Calculated properties

Q: What does r2SCAN+rVV10 give for MnO2(100) [P4_2/mnm] with a TiO2(100) [P4_2/mnm] overlayer?
A: The ideal work of separation is 3.00 J/m^2, the d_min (film–substrate) is 1.89 Å and the interface dipole is -0.189 eV.

Q: What does r2SCAN+rVV10 give for Pnma Co2Si(001) on Pmn21 Cu3AsS4(010) (remark: this method failed a lab check: work of separation)?
A: The ideal work of separation is 2.30 J/m^2.

Task: estimate the r2SCAN+rVV10 result for TaO2(100) [P4_2/mnm] with a Ni(111) [Fm-3m] overlayer.
Answer: ideal work of separation 1.98 J/m^2, d_min (film–substrate) 1.98 Å and ΔΦ (Ni relative to TaO2) 0.362 eV

Task: estimate the r2SCAN+rVV10 result for 2L-GaS (remark: this method failed a lab check: work of separation).
Answer: W_sep 0.240 J/m^2

Task: estimate the r2SCAN+rVV10 result for ZrOS(110) [P2_13] with a KMgF3(110) [Pm-3m] overlayer.
Answer: ideal work of separation 1.19 J/m^2, d_min (film–substrate) 2.10 Å and interface dipole -1.16 eV

Task: estimate the r2SCAN+rVV10 result for Pbam PbZrO3(011) on P42/mmc PtS(110).
Answer: ideal work of separation 0.980 J/m^2, d_min (film–substrate) 2.06 Å and interface dipole -0.802 eV

Task: estimate the r2SCAN+rVV10 result for LaGa2(0001) [P6/mmm] with a Cu(111) [Fm-3m] overlayer.
Answer: ideal work of separation 2.84 J/m^2, d_min (film–substrate) 2.56 Å and ΔΦ (Cu relative to LaGa2) 0.709 eV

Q: What does r2SCAN+rVV10 give for AlInN2(010) [Pmc2_1] [wurtzite (10-10)] with a Ru(10-11) [P6_3/mmc] overlayer (remark: this method failed a lab check: work of separation)?
A: The ideal work of separation is 2.85 J/m^2.

Q: What does r2SCAN+rVV10 give for Fm-3m NaBr(100) on P4/nmm PrOCl(001)?
A: The ideal work of separation is 0.491 J/m^2, the d_min (film–substrate) is 2.68 Å and the interface dipole is -0.653 eV.

Q: What does r2SCAN+rVV10 give for PdS2(001) [Pbca] with a CoAl(100) [Pm-3m] overlayer (remark: this method failed a lab check: work of separation)?
A: The ideal work of separation is 3.12 J/m^2.

Task: estimate the r2SCAN+rVV10 result for BaO2(001) [I4/mmm] with a Mg2Ge(111) [Fm-3m] overlayer.
Answer: ideal work of separation 1.65 J/m^2, d_min (film–substrate) 1.97 Å and interface dipole 0.762 eV

Q: What does r2SCAN+rVV10 give for GeO2(100) [P4_2/mnm] with a Ti2AlN(10-10) [P6_3/mmc] overlayer (remark: this method failed a lab check: work of separation)?
A: The ideal work of separation is 2.69 J/m^2.

Task: estimate the r2SCAN+rVV10 result for Co2FeAl(110) [Fm-3m] with a Zr5Si3(10-10) [P6_3/mcm] overlayer.
Answer: ideal work of separation 3.98 J/m^2, d_min (film–substrate) 2.39 Å and ΔΦ (Zr5Si3 relative to Co2FeAl) -0.426 eV

Task: estimate the r2SCAN+rVV10 result for I4/mcm Nb5Si3(100) on Fm-3m CaTe(100) (remark: this method failed a lab check: work of separation).
Answer: ideal work of separation 1.45 J/m^2

Q: What does r2SCAN+rVV10 give for a Zr(0001) coating on MgF2(110) (rutile type) (remark: this method failed a lab check: a work of adhesion's change between two substrates)?
A: The ideal work of separation is 1.05 J/m^2, the work of adhesion (lesser of the work of separation and twice the metal surface energy) is 1.05 J/m^2 and the Young's contact angle is 117 degrees.

Task: estimate the r2SCAN+rVV10 result for ZrO2(11-1) [P2_1/c] with a NaH(100) [Fm-3m] overlayer.
Answer: ideal work of separation 0.754 J/m^2, d_min (film–substrate) 2.15 Å and interface dipole -2.29 eV

Q: What does r2SCAN+rVV10 give for BN(0001) [P6_3/mmc] with a MgBr2(0001) [P-3m1] overlayer?
A: The ideal work of separation is 0.254 J/m^2, the d_min (film–substrate) is 3.42 Å and the interface dipole is 0.129 eV.

Task: estimate the r2SCAN+rVV10 result for TiSb2(110) [I4/mcm] with a RuO2(100) [P4_2/mnm] overlayer.
Answer: ideal work of separation 3.51 J/m^2, d_min (film–substrate) 1.80 Å and ΔΦ (RuO2 relative to TiSb2) 1.02 eV

Task: estimate the r2SCAN+rVV10 result for TiO2(112) [I4_1/amd] with a MnGa(001) [P4/mmm] overlayer (remark: this method failed a lab check: work of separation).
Answer: ideal work of separation 1.87 J/m^2

Q: What does r2SCAN+rVV10 give for TeO2(100) [P4_12_12] with a ZnSe(111)A [F-43m] overlayer?
A: The ideal work of separation is 0.395 J/m^2, the d_min (film–substrate) is 2.00 Å and the interface dipole is 0.817 eV.

Q: What does r2SCAN+rVV10 give for a Nb(110) coating on HfO2(101) (tetragonal zirconia structure) (remark: this method failed a lab check: a work of adhesion's change between two substrates)?
A: The ideal work of separation is 2.03 J/m^2, the work of adhesion (lesser of the work of separation and twice the metal surface energy) is 2.03 J/m^2 and the Young's contact angle is 100 degrees.

Task: estimate the r2SCAN+rVV10 result for CaO(100) [Fm-3m] with a ScSi(001) [Cmcm] overlayer, coincidence cell 2 (remark: this method failed a lab check: work of separation).
Answer: ideal work of separation 0.814 J/m^2

Q: What does r2SCAN+rVV10 give for TaO2(101) [P4_2/mnm] with an Au(111) [Fm-3m] overlayer, coincidence cell 2?
A: The ideal work of separation is 1.83 J/m^2, the d_min (film–substrate) is 2.84 Å and the ΔΦ (Au relative to TaO2) is 1.86 eV.

Task: estimate the r2SCAN+rVV10 result for MgF2(110) [P4_2/mnm] with a MgO2H2(0001) [P-3m1] overlayer, coincidence cell 2.
Answer: ideal work of separation 0.238 J/m^2, d_min (film–substrate) 1.81 Å and interface dipole -0.488 eV

Task: estimate the r2SCAN+rVV10 result for Ga2AsP(001) [P-4m2] [zincblende (100)] with a CaO(100) [Fm-3m] overlayer.
Answer: ideal work of separation 0.907 J/m^2, d_min (film–substrate) 1.94 Å and interface dipole -2.78 eV

Task: estimate the r2SCAN+rVV10 result for Fm-3m MgO(100) on I4/mcm SrS2(100), fit 4.
Answer: ideal work of separation 0.470 J/m^2, d_min (film–substrate) 2.61 Å and interface dipole -0.269 eV

Q: What does r2SCAN+rVV10 give for Ba4Ta2O9(10-10) [P6_3/m] with a CdS(110) [F-43m] overlayer?
A: The ideal work of separation is 0.656 J/m^2, the d_min (film–substrate) is 2.16 Å and the interface dipole is 1.90 eV.

Q: What does r2SCAN+rVV10 give for NaErS2(10-14) [R-3m] with a LiBr(100) [Fm-3m] overlayer?
A: The ideal work of separation is 0.784 J/m^2, the d_min (film–substrate) is 2.52 Å and the interface dipole is 0.263 eV.

Task: estimate the r2SCAN+rVV10 result for Fm-3m InTe(111) on Fm-3m CdF2(110), fit 3 (remark: this method failed a lab check: work of separation).
Answer: ideal work of separation 0.743 J/m^2

Q: What does r2SCAN+rVV10 give for BaTiO3(11-20) [R3m] with a CsF(100) [Fm-3m] overlayer?
A: The ideal work of separation is 0.613 J/m^2, the d_min (film–substrate) is 2.03 Å and the interface dipole is -2.47 eV.

Task: estimate the r2SCAN+rVV10 result for P63/mmc Mg(10-10) on Cmcm YGe3(001).
Answer: ideal work of separation 1.51 J/m^2, d_min (film–substrate) 2.57 Å and ΔΦ (Mg relative to YGe3) -0.386 eV

Task: estimate the r2SCAN+rVV10 result for Mo(110) on Y2SiO5(−111) (X2 oxyorthosilicate structure) (remark: this method failed a lab check: a work of adhesion's change between two substrates).
Answer: ideal work of separation 1.45 J/m^2, work of adhesion (lesser of the work of separation and twice the metal surface energy) 1.45 J/m^2 and Young's contact angle 125 degrees